Calculated properties

Calculations on Fe2NbAl [P4/mmm] with DFT-r2SCAN yield a Fe 3d PDOS per atom integrated over occupied states of 6.8, an occupied Fe 3d band centre relative to EF of -2.55 eV, a Nb 4d PDOS per atom integrated over occupied states of 4.4, an occupied Nb 4d band centre relative to EF of -2.97 eV, an Al 3p PDOS per atom integrated over occupied states of 2.5 and an occupied Al 3p band centre relative to EF of -3.55 eV. With DFT-r2SCAN, we obtain for Ga1 In1 La6 [P4/mmm, no. 123] an In 5p PDOS per atom integrated over occupied states of 2.1, an occupied In 5p band centre relative to EF of -1.21 eV, a Ga 4s PDOS per atom integrated over occupied states of 1.2, an occupied Ga 4s band centre relative to EF of -5.63 eV, a Ga 4p PDOS per atom integrated over occupied states of 2.1 and an occupied Ga 4p band centre relative to EF of -1.18 eV. Calculations on Mo1 Nb6 Ta1 [Cmmm, no. 65] with DFT-r2SCAN yield a Ta 5d PDOS per atom integrated over occupied states of 3.9, an occupied Ta 5d band centre relative to EF of -1.72 eV, a Nb 4d PDOS per atom integrated over occupied states of 4.2, an occupied Nb 4d band centre relative to EF of -1.75 eV, a Mo 4d PDOS per atom integrated over occupied states of 5.3 and an occupied Mo 4d band centre relative to EF of -1.84 eV. Calculations on Ga1 Pd5 [C2/m, no. 12] with DFT-r2SCAN yield a Pd 4d PDOS per atom integrated over occupied states of 9.3, an occupied Pd 4d band centre relative to EF of -2.61 eV, a Ga 4s PDOS per atom integrated over occupied states of 1.1, an occupied Ga 4s band centre relative to EF of -7.13 eV, a Ga 4p PDOS per atom integrated over occupied states of 2.0 and an occupied Ga 4p band centre relative to EF of -3.85 eV. With DFT-r2SCAN, we obtain for Rh5Zn2SnB2 [P4/mbm] a Sn 5p PDOS per atom integrated over occupied states of 2.7, an occupied Sn 5p band centre relative to EF of -4.54 eV, a B 2p PDOS per atom integrated over occupied states of 2.4 and an occupied B 2p band centre relative to EF of -4.94 eV. Calculations on Ag2 Ca1 F5 [Pbcn, no. 60] with DFT-r2SCAN yield an Ag 4d PDOS per atom integrated over occupied states of 9.6, an occupied Ag 4d band centre relative to EF of -2.00 eV, a F 2p PDOS per atom integrated over occupied states of 5.7 and an occupied F 2p band centre relative to EF of -3.47 eV. Calculations on Ca3Si [Pnma] with DFT-r2SCAN yield a Si 3p PDOS per atom integrated over occupied states of 4.4 and an occupied Si 3p band centre relative to EF of -1.66 eV. With DFT-r2SCAN, we obtain for La5 Ru1 Sn3 [P63/mcm, no. 193] a La 5d PDOS per atom integrated over occupied states of 2.0, an occupied La 5d band centre relative to EF of -1.63 eV, a La 4f PDOS per atom integrated over occupied states of 0.2, an occupied La 4f band centre relative to EF of -1.12 eV, a Ru 4d PDOS per atom integrated over occupied states of 7.4 and an occupied Ru 4d band centre relative to EF of -1.77 eV. With DFT-r2SCAN, we obtain for Sc8As3P3S [R-3m] a P 3p PDOS per atom integrated over occupied states of 4.1, an occupied P 3p band centre relative to EF of -3.21 eV, a S 3p PDOS per atom integrated over occupied states of 4.8 and an occupied S 3p band centre relative to EF of -5.14 eV. With DFT-r2SCAN, we obtain for Cl1 Cu6 O8 Y1 [Fm-3m, no. 225] an O 2p PDOS per atom integrated over occupied states of 5.0 and an occupied O 2p band centre relative to EF of -4.06 eV. With DFT-r2SCAN, we obtain for Pd4 Si1 Sn1 [Pnma, no. 62] a Pd 4d PDOS per atom integrated over occupied states of 9.3, an occupied Pd 4d band centre relative to EF of -3.44 eV, a Sn 5s PDOS per atom integrated over occupied states of 1.4, an occupied Sn 5s band centre relative to EF of -8.08 eV, a Sn 5p PDOS per atom integrated over occupied states of 2.6 and an occupied Sn 5p band centre relative to EF of -3.80 eV. Calculations on Mo1 Ta1 Ti1 [C2/m, no. 12] with DFT-r2SCAN yield a Ti 3d PDOS per atom integrated over occupied states of 2.8, an occupied Ti 3d band centre relative to EF of -1.53 eV, a Ta 5d PDOS per atom integrated over occupied states of 4.0, an occupied Ta 5d band centre relative to EF of -1.93 eV, a Mo 4d PDOS per atom integrated over occupied states of 5.4 and an occupied Mo 4d band centre relative to EF of -2.00 eV. With r2SCAN+rVV10, we obtain for C7H9Cl2GaN [C2/m, no. 12] a N 2p PDOS per atom integrated over occupied states of 3.3, a N 2p-band center vs. VBM (occupied states) of -4.90 eV, a H 1s PDOS per atom integrated over occupied states of 0.7, a H 1s-band center vs. VBM (occupied states) of -4.82 eV, a Ga 4s PDOS per atom integrated over occupied states of 1.0 and a Ga 4s-band center vs. VBM (occupied states) of -5.96 eV. With DFT-r2SCAN, we obtain for C2 Ga2 Mo1 Nb3 [P3m1, no. 156] a Ga 4p PDOS per atom integrated over occupied states of 2.1, an occupied Ga 4p band centre relative to EF of -3.17 eV, a C 2p PDOS per atom integrated over occupied states of 3.1 and an occupied C 2p band centre relative to EF of -5.05 eV. Calculations on Cu2 Nb1 Pd4 [P1, no. 1] with DFT-r2SCAN yield a Nb 4d PDOS per atom integrated over occupied states of 4.1, an occupied Nb 4d band centre relative to EF of -3.34 eV, a Pd 4d PDOS per atom integrated over occupied states of 9.3, an occupied Pd 4d band centre relative to EF of -3.44 eV, a Cu 3d PDOS per atom integrated over occupied states of 9.7 and an occupied Cu 3d band centre relative to EF of -2.83 eV. Calculations on AsI [C2/m] with r2SCAN+rVV10 yield an As 4s PDOS per atom integrated over occupied states of 1.9, an As 4s-band center vs. VBM (occupied states) of -10.28 eV, an As 4p PDOS per atom integrated over occupied states of 3.0, an I 5p PDOS per atom integrated over occupied states of 5.1 and an I 5p-band center vs. VBM (occupied states) of -2.58 eV.